Computed values

Nb5VC6 (space group P-3m1); rVV10; mean density of states in a window of roughly ±0.4 eV centred on EF: 0.419 states/eV per atom
Y₆In₃PN₂ (space group No. 12); HSE12s; mean density of states in a window of roughly ±0.4 eV centred on EF: 0.367 states/eV per atom
CsCl-type iron monosilicide; PBEsol (remark: doubtful: the average over energy may be far from the value at the Fermi level itself, and can even change the other way); mean density of states in a window of roughly ±0.4 eV centred on EF: 0.499 states/eV per atom
hcp Ag (space group P63/mmc); SCAN; mean density of states in a window of roughly ±0.4 eV centred on EF: 0.266 states/eV per atom
Ta3Pt (space group Pm-3n); SG4; mean density of states in a window of roughly ±0.4 eV centred on EF: 0.994 states/eV per atom; max. Γ phonon freq. (computed cell): 237.7 cm⁻¹
Ti2GeSi3 (space group P4/mmm), on the lattice of W2GeSi3; SCAN; mean density of states in a window of roughly ±0.4 eV centred on EF: 0.784 states/eV per atom
Ru₄NiPd₃P₄ (space group No. 215); WC (remark: doubtful); mean density of states in a window of roughly ±0.4 eV centred on EF: 0.520 states/eV per atom
Ba₂Zn₂Al (space group No. 12); LDA; mean density of states in a window of roughly ±0.4 eV centred on EF: 0.696 states/eV per atom
Pd₂PtIn₃ (space group No. 164); WC; mean density of states in a window of roughly ±0.4 eV centred on EF: 0.366 states/eV per atom; max. Γ phonon freq. (computed cell): 152.2 cm⁻¹
Zr₆InGa₂N₃ (space group No. 12), with the lattice vectors of Zr₆AlGa₂N₃; r²SCAN; mean density of states in a window of roughly ±0.4 eV centred on EF: 0.372 states/eV per atom
Hf5FeS6 (space group P-31m); PBEsol (remark: not the ground state); mean density of states in a window of roughly ±0.4 eV centred on EF: 0.513 states/eV per atom; electron spin polarization in an energy window around EF: 5.42 %; Hill shear modulus: 85.35 GPa; isotropic Young's modulus in the Voigt–Reuss–Hill (VRH) scheme: 215.6 GPa; max. Γ phonon freq. (computed cell): 355.0 cm⁻¹; highest spin magnetic moment among all atomic sites: 2.777 μB
D022 vanadium trialuminide (space group No. 139); AM05; mean density of states in a window of roughly ±0.4 eV centred on EF: 0.295 states/eV per atom
NiCu₂ (space group No. 63), with the lattice vectors of TiCu₂; r2SCAN+rVV10 (remark: doubtful: the average over energy may be far from the value at the Fermi level itself, and can even change the other way); mean density of states in a window of roughly ±0.4 eV centred on EF: 0.952 states/eV per atom
WS2O (space group P6/mmm); r2SCAN+SOC; mean density of states in a window of roughly ±0.4 eV centred on EF: 0.353 states/eV per atom
HfAlB₄ (space group No. 191), 1/1 SL; PBEsol; mean density of states in a window of roughly ±0.4 eV centred on EF: 0.188 states/eV per atom; direction-averaged Drude plasma frequency: 5.532 eV; basal-plane Drude plasma energy ħω_p: 5.502 eV; Drude plasma energy ħω_p along the c axis: 5.593 eV; orientation-averaged ρλ product: 12.31 10⁻¹⁶ Ω m²; basal-plane ρλ: 11.89 10⁻¹⁶ Ω m²
WTiZr₂S₈ (space group No. 12); HSEsol; mean density of states in a window of roughly ±0.4 eV centred on EF: 0.294 states/eV per atom